First-principles data

- Sr₄Mg₃Ga₂ (#12): r²SCAN E_f -0.21 eV/atom